DFT results

Al$_4$Sb$_3$As in P-43m, #215 was studied in DFT (PBE), where its E$_f$ equals -0.22 eV/atom.
Hf2ZrCP in R3m was studied in PET-MAD-S 1.6 (machine-learned potential), where its E$_f$ equals -0.93 eV/atom.
ZrTa$_2$TiSi$_4$ in Pmm2, #25 was studied in DFT (PBEsol) (remark: doubtful: it includes the strain energy of another functional's geometry), where its E$_f$ equals -0.44 eV/atom.
GeSi3 in P3m1 was studied in DFT (PBEsol), where its E$_f$ equals 0.01 eV/atom.
YSb$_3$Te$_6$ in R3m, #160 was studied in r2SCAN+rVV10 (remark: doubtful: it includes the strain energy of another functional's geometry), where its E$_f$ equals -0.50 eV/atom.
SiSI$_2$ in C2/m, #12 was studied in DFT (r2SCAN) (remark: doubtful: it includes the strain energy of another functional's geometry), where its E$_f$ equals -0.07 eV/atom.
Within DFT (PBE), Cd$_2$Mg$_3$S$_4$Te in R3m, #160 is found to have an E$_f$ of -1.00 eV/atom.
Within PBE+D3(BJ), MgZnIn$_4$O$_8$ in F-43m, #216 (remark: doubtful: it includes the strain energy of another functional's geometry) is found to have an E$_f$ of -1.77 eV/atom.
Cu$_2$NCl in P-4m2, #115 was studied in DFT (PBE), where its E$_f$ equals 0.34 eV/atom.
NaHgP in P4/nmm, #129 was studied in DFT (PBEsol), where its E$_f$ equals -0.12 eV/atom.
Within DFT (PBEsol), Ag$_3$Cu$_3$Al$_2$ in Pm, #6 is found to have an E$_f$ of -0.08 eV/atom.
Within DFT (LDA), Sc2GaN3 in C2/m is found to have an E$_f$ of -1.63 eV/atom.